Computed values

* amorphous Al₂O₃ capped with amorphous HfO₂, Hf atom (bonded to 6 O at 2.02 to 2.54 Å; 2.1 Å from the defect's centre; 4.7 Å into the amorphous HfO2 from the interface) at an O vacancy (charge +1; spin moment 1 μB; 3.1 Å into the amorphous HfO2 from the interface) in a stack: HSE06 ΔSCF (remark: atoms' shifts narrowly missed their lab check; one small model of the interface; the mean of any spin-split line; includes a move of the unpaired electrons, which photoemission may not show; the frozen core made Hf's shifts 21% too large in test molecules) E_B(Hf 4f, with defect) − E_B(Hf 4f, same atom without defect) 0.29 eV
* amorphous HfO2 on amorphous SiO2 (model 2), Hf atom (bonded to 6 O at 2.01 to 2.30 Å; 6.1 Å into the amorphous HfO2 from the interface) in a stack: r²SCAN ΔSCF on HSE06 geometries (remark: atoms' shifts narrowly missed their lab check; one small model of the interface; the frozen core made Hf's shifts 21% too large in test molecules) Hf 4f binding energy shift relative to the average inside the amorphous HfO₂ 0.14 eV
* baddeleyite-type hafnium oxide, Nᵢ, charge -1, on the O site with 3 Hf at 2.04 to 2.14 Å, atom: Hf with 1 N at 2.09 Å and 7 O at 2.10 to 2.30 Å, 2.1 Å from the defect: HSE06 ΔSCF on r²SCAN geometries (remark: such values missed their lab check, which had only other elements; the frozen core may make Hf's shifts 10 to 20% too large) E_B(Hf 4f) − E_B(Hf 4f, perfect crystal) -0.56 eV
* W(110)–monoclinic HfO₂(010)–W(110) junction with O added at an areal density of 5.6 nm⁻², Hf atom (bonded to 7 O at 2.00 to 2.30 Å; bonded to the added O; 2.7 Å into the monoclinic HfO2(010) from the electrode's outer plane) at interstitial O (1.5 Å into the monoclinic HfO2(010) from the electrode's outer plane) in a stack: r²SCAN ΔSCF (remark: atoms' shifts narrowly missed their lab check; one small model of the interface; without the defect, a final state screened by an electron from the metal, up to 1 eV under the poorly screened one; a final state screened by an electron from the metal, up to 1 eV under the poorly screened one; the frozen core made Hf's shifts 21% too large in test molecules) E_B(Hf 4f, with defect) − E_B(Hf 4f, same atom without defect) -0.01 eV